compound, space group, functional, remark, elongation of the equilibrium shape, flatness of the equilibrium shape, share of the equilibrium shape on its main form of face [%], mean surface energy of the equilibrium shape [J/m²], formation energy of a 5 nm particle [eV per atom], sphericity of the equilibrium shape
Nb₃S₅, P1, r²SCAN, with most of the surface rearranged, 1.05, 1.69, 26, 0.94, -1.166, 0.89